Calculated properties

cubic ZrMnF₆, +0.5% equibiaxial strain in (001) by PET-OMat-S (machine-learned potential) (remark: without LO-TO splitting) => highest Γ-point phonon frequency 613 cm⁻¹